{"compound": "strontium lanthanum oxide (Sr₂La₂O₅)", "space_group": "Cmce, no. 64", "method": "r2SCAN", "mass that the first step takes up from ice [%]": 6.8}